Calculated properties

## unsupported 5-cation-layer HfO2 (111) slab cleaved from the monoclinic P21/c phase, surface loading of 1 H2O for every 49 Å² of each face
one-shot HSE06 on r2SCAN+rVV10 orbitals and geometries results
remark: not checked against measurements; sensitive to the arrangement of H
change in ionisation energy from the bare film (from the bulk band edge, mean of both faces): -0.24 eV

## CH3CH2CH3 on Cu(111)
rev-vdW-DF2 results
remark: this method missed its lab check on binding energies
harmonic free energy of adsorption at 10 Pa (200 °C): 0.75 eV
harmonic free energy of adsorption at 10 Pa (300 °C): 0.96 eV
harmonic free energy of adsorption at 10 Pa (400 °C): 1.17 eV

## HfO2:Mg (Pca2₁, 3.12% cation-site substitution, 1.56% of O sites vacant for charge balance), (111) film, εxx = εyy = -2%, single SQS cell (Hf31MgO63), lowest unconstrained switching pathway found, 32 f.u. switched
HSE06 on r2SCAN+rVV10 geometries results
remark: not checked against measurements
switching barrier: 28.3 meV per formula unit

## ZrO2 in the antipolar Pbca structure with a cation-site Ce doping level of 6.25%, Zr30Ce2O64 SQS supercell, one configuration, matched to the polar phase's (001) plane at -1% biaxial strain, own lowest-energy orientation
HSE06 on r2SCAN+rVV10 geometries results
remark: not checked against measurements
energy relative to the polar Pca21 film: -8.7 meV per formula unit

## SiHI3 adsorbed on Si-terminated Mo5Si3(110)
rev-vdW-DF2 results
shortest bond from adsorbate I to surface Mo: 2.83 Å
longest I-Si bond length within the adsorbate: 2.62 Å
Si-H bond length within the adsorbate: 1.50 Å

## C11b-WSi2 (114)[1-10] STGB with interstitial N, one segregated atom for every 0.82 nm² of boundary
DFT-r2SCAN results
remark: not checked against measurements
segregation energy from an interstitial site in bulk WSi2 (negative if bound) (most stable site): -2.63 eV

## ion-pair production in the gas phase (e + SiHF2I → SiHF2⁺ + I⁻ + e)
PBE0-D3(BJ)//ωB97X-D3(BJ) results
remark: not checked against measurements
thermochemical threshold energy at 0 K: 8.85 eV

## wurtzite GaN (P63mc), Ag on Ga's site, charge -2
PBEsol (partly with r2SCAN force constants) + T-matrix results
remark: not checked against measurements; the defect's scattering is probably a little low; a weak resonance can come from the cell's size
resonant phonon-scattering frequency: 2.0 THz

## gaseous isocyanic acid (HNCO), C atom (bonded to O and N), molecule in vacuo
r2SCAN on r2SCAN+rVV10 geometries results
Bader charge of C (ground state): 1.97 e
Bader charge of C (with the core hole, counting its charge): 0.58 e

## clean NiAl(110) slab, surface Al atom (bonded to 6 Ni and 4 Al, and to Zn of the adsorbate; level with the adsorbate-free surface's top heavy atom) beside reacted ZnMe2 (split into CH3Zn (on Al and Ni) and CH3 (on Al and Ni)), θ = 1.08 nm⁻²
r2SCAN on r2SCAN+rVV10 geometries results
remark: other products may be lower
Bader charge of Al (ground state): 1.53 e
Bader charge of Al (with the core hole, counting its charge): -0.14 e

## gaseous GaH2(AsH3), name: (arsine)dihydridogallium
PBE0-D3(BJ)//ωB97X-D3(BJ) results
remark: not checked against measurements
vertical ionization energy: 6.84 eV
adiabatic ionization energy: 5.99 eV
vertical electron affinity: 0.53 eV
adiabatic electron affinity: 1.08 eV
anion vertical detachment energy: 1.42 eV

## Cu_6 on the (101) surface of α-cristobalite SiO2 bearing 4.9 F atoms per nm², most favorable adsorption geometry found, cluster unreacted with the surface
r2SCAN+rVV10 results
remark: this method missed its lab check
binding energy per atom against isolated adatoms (positive if bound): 1.98 eV
energy to detach one atom as an isolated adatom: 2.91 eV
energy per atom relative to the bulk metal: 1.93 eV
binding energy per atom against free atoms (positive if bound): 2.21 eV
energy to split into adsorbed clusters of 4 and 2 atoms: 2.65 eV
energy to split into adsorbed clusters of 3 and 3 atoms: 3.70 eV

## amorphous InGaZnO4 of low density (5.53 g/cm³), Zn atom (bonded to 5 O; to 6 O without the defect; 2.47 Å from the defect) at an O vacancy (charge +2; the missing O was bonded to 1 In, 1 Ga and 2 Zn; nearest metals Ga at 2.4 Å, In at 2.5 Å, Zn at 2.5 Å, Zn at 2.8 Å and Ga at 3.2 Å)
DFT-r2SCAN results
remark: such values missed their lab check; a learned potential made the glass
quadrupole coupling C_Q of ⁶⁷Zn: -36.9 MHz
field-gradient asymmetry η: 0.22

## bond scission of adsorbed CH2CCH2 that gives CH2CCH* and H* on iridium (111)
rev-vdW-DF2 results
remark: not checked against measurements
reaction energy (each species adsorbed separately): -0.16 eV

## amorphous In-Ga-Zn oxide (In:Ga:Zn = 1:3:6), O atom (bonded to 1 In and 2 Zn; to 2 In and 2 Zn without the defect; 3.92 Å from the defect) at interstitial H (charge -1; as a hydroxyl; nearest metals Zn at 2.4 Å, Zn at 2.7 Å, In at 2.7 Å, In at 2.7 Å and In at 2.8 Å)
LAK on r2SCAN geometries results
remark: such values missed their lab check; a learned potential made the glass; metals trap two of the electrons, and in HSE06 such forms are almost never as stable as charge +1; includes a lasting rearrangement of the glass
quadrupole coupling C_Q of ¹⁷O: 3.91 MHz

## CH4 on bare wurtzite-structured ZnO(10-10), molecularly adsorbed at 0.75 per nm²
ωB97M-V//r2SCAN+rVV10 results
adsorption energy (negative if bound): -0.30 eV

## polar o-phase ZrO2 (Pca2_1) doped with Ca on 3.12% of cation sites, with 1.56% of the O sites vacant for charge compensation and a further 1.56% vacant uncompensated, zero external stress, one Zr31CaO62 SQS supercell, one domain, index 1 for the long axis and 3 for the polar axis, pointing along P relative to fluorite
DFT (LDA) results
remark: not checked against measurements
elastic constant C11: 378 GPa
elastic constant C22: 371 GPa
elastic constant C33: 360 GPa
elastic constant C23: 130 GPa
elastic constant C13: 133 GPa
elastic constant C12: 163 GPa

## an O vacancy with 2 N in place of 2 O beside it near the interface of amorphous Al2O3 on amorphous InGa3Zn2O8, 0.3 Å into the amorphous InGa3Zn2O8 from interface 1
DFT-HSE06 results
remark: one site in one model; includes a wider rearrangement of the stack; this method missed its lab check
transition level above valence band of amorphous InGa3Zn2O8 (+3/0): 2.09 eV

## Si(100)-2×1 fully covered by H–Si–Si–NH2 dimers with the same orientation along the row, reaction NH2* + BuSH → SBu* + NH3 (BuSH = butanethiol), cell footprint 1.18 nm²
HSE06-D3(BJ)//r2SCAN+rVV10 results
remark: r2SCAN+rVV10 missed its lab check on barriers
activation barrier (from the adsorbed state): 0.47 eV
transition-state energy (relative to the separated reactants): -0.15 eV

## a-Al2O3 (7.2 OH/nm²), reaction O-[C4H12NSi]* + WF6 → O-WF5* + [C4H12NSi]F at a full inhibitor layer of bis(dimethylamino)dimethylsilane (bound by SiMe2(NMe2)2 + H* → SiC4H12N* + C2H7N; 1.8 per nm²), less one molecule per cell,, 1.11 nm² supercell, gas pressure 10 Pa
transition-state theory on rev-vdW-DF2//r2SCAN+rVV10 results
remark: not checked against measurements; an unconfirmed saddle; one patch of a glass that a learned potential made; other bonds change too; the slab has a lower form; with estimated vibrations
log10 of the net rate per site in s⁻¹, ignoring competing reactions (250 °C): -1.3
log10 of the net rate per site in s⁻¹, ignoring competing reactions (400 °C): -1.3
log10 of the net rate per site in s⁻¹, ignoring competing reactions (550 °C): -1.3

## e + MoOCl2 → Cl + MoOCl+ + 2e (dissociative ionization, gas phase)
CCSD(T)//ωB97X-D3(BJ) results
remark: not checked against measurements; some of this molecule's thresholds have a large triples correction
thermochemical threshold energy at 0 K: 12.69 eV

## gaseous AuI2, name: gold diiodide
r2SCAN-D4//ωB97X-D3(BJ) results
remark: not checked against measurements; includes a large, rough spin-orbit shift; probably a little low, as the bonds to iodine come out too short
vertical electron affinity: 3.60 eV
anion vertical detachment energy: 3.71 eV

## the gas-phase dissociative ionization e⁻ + SiBr(OMe)2 → SiBr(OMe) + OCH3⁺ (rearranged) + 2 e⁻
ωB97M-V//ωB97X-D3(BJ) results
remark: not checked against measurements
thermochemical threshold energy at 0 K: 9.85 eV

## an isolated pair of neutral Mg and Al atoms, lowest electronic state found, relative to the separate atoms
scalar-relativistic ωB97M-V results
remark: not checked against measurements
interaction energy (0.35 Å apart): 1040.4 eV
interaction energy (0.4 Å apart): 753.2 eV
interaction energy (0.45 Å apart): 568.9 eV
interaction energy (0.5 Å apart): 447.3 eV
interaction energy (0.6 Å apart): 282.3 eV
interaction energy (0.7 Å apart): 166.3 eV